Computed values

crystal; space group; system; functional; remark; excess energy over the bulk crystal (0 K) [eV/atom]; excess energy per nominal surface area (0 K) [J/m²]
Re; #194; freestanding (10-10) thin film (t = 1.19 nm), atomic layers: 10, termination: Re (both surfaces), as-cut outer layer spacing: 0.80 Å; PBEsol on rescaled r²SCAN geometries; not checked against measurements; 0.496; 3.25